DFT results

CuNiTe2, slab model of the (10-10) surface, thickness of about 7 Å, with substitution of the outermost Te by Se by DFT-PBE => density of states within about 0.2 eV of the Fermi energy 0.814 states/eV per atom
Fe2Co3Ag3 [P4mm] by DFT-PBEsol => formation energy from the elements 0.25 eV/atom
GaS [R-3m], sheet, 4 layers by r²SCAN+rVV10 => EA 3.84 eV
K3RbCd4Cl12 [Im-3m] by MACE-MPA-0 (machine-learned potential) => highest Gamma-point phonon wavenumber of the calculated cell 269.5 1/cm
BiI3, sheet by DFT-PBE => EA 4.03 eV
SnGe [R-3m], phosphorus incorporated on the germanium sublattice, P doping level: 25% by LAK => density of states within about 0.4 eV of the Fermi energy 0.187 states/eV per atom
(11-20) YScO3 surface [R3c], 8.3 Å thick film by DFT-PBEsol => γ_surf 1.30 J m-2
W3MoO12 [Amm2], nitrogen incorporated on the oxygen sublattice (site 1 of 5), 1/24 substitution by DFT-PBEsol (remark: doubtful: it includes the strain energy of another functional's geometry) => substitution energy 4.54 eV